{"compound": "hexagonal NbSi2", "space_group": "P6_222", "system": "freestanding 0.44 nm (0001) film, at 300 K, for charge transport in the [10-10] direction in a slab of 2 atomic planes", "method": "PBEsol + non-self-consistent spin-orbit coupling on rescaled r2SCAN geometries", "remark": "not checked against measurements", "width-normalized ballistic conductance at ΔEF = -0.2 eV [G₀/nm]": 3.47, "width-normalized ballistic conductance at ΔEF = -0.1 eV [G₀/nm]": 3.84, "width-normalized ballistic conductance at ΔEF = +0.1 eV [G₀/nm]": 4.30, "width-normalized ballistic conductance at ΔEF = +0.2 eV [G₀/nm]": 3.71}
{"compound": "cubic RuAl", "space_group": "Pm-3m", "system": "freestanding 0.78 nm (111) film, 9 atomic layers thick, Al-terminated top and bottom, current in the [1-21] direction at 300 K", "method": "r2SCAN meta-GGA", "remark": "not checked against measurements", "ballistic conductance per unit width G/W [G₀/nm]": 5.00, "ballistic conductance per unit cross-sectional area [×10¹⁵ S/m²]": 0.500, "specific ballistic conductance (G/A) divided by its bulk value": 0.366, "CRTA conductivity divided by the bulk value at identical τ": 0.192}